DFT results

W(110) surface carrying 7.1 adsorbed fluorine atoms per nm², with no termination before adsorption, removal of one surface atom as WF6(g), 0.85 nm² surface cell
functional: r²SCAN+rVV10
remark: not checked against measurements; an upper bound
removal energy (at the easiest site found, with any ligands taken from the surface): 7.61 eV

amorphous phase of In-Ga-Zn-O with 2:1:1 cation stoichiometry, In atom (with a share of the trapped electrons; neighbours O at 2.05, 2.13, 2.23 and 2.33 Å; nearest metal In at 2.72 Å; 5.37 Å from the defect) at interstitial H (charge -1; as a hydroxyl; nearest metals Zn at 2.5 Å, Zn at 2.6 Å, Ga at 2.7 Å, In at 2.8 Å and Ga at 3.0 Å)
functional: HSE06 on r²SCAN geometries
remark: such values missed their lab check, which had only other elements; a learned potential made the glass; the structure isn't a minimum in HSE06; metals trap two of the electrons, and in HSE06 such forms are almost never as stable as charge +1; includes a lasting rearrangement of the glass
quadrupole coupling C_Q of ¹¹⁵In: -222 MHz
field-gradient asymmetry η: 0.67

two-atom system of uncharged Zr and Re in free space, head-on approach along the lowest potential curve found, at the stated c.m. energy
functional: scalar-relativistic MP2
remark: not checked against measurements; lacks spin-orbit coupling, which matters here
distance of closest approach (at 100 eV): 1.152 Å

C2 adsorbed on the (100) face of CoSi terminated by both cobalt and silicon and already bearing 15.4 silicon adatoms per square nanometer, surface cell area 1.17 nm²
functional: optB88-vdW//rev-vdW-DF2
remark: the same calculation in rev-vdW-DF2 missed its lab check on clean surfaces; the surface itself rearranges
formation energy (against CH4(g) and H2(g)): 3.61 eV
change in adsorption energy from the clean surface (positive if weaker): -0.39 eV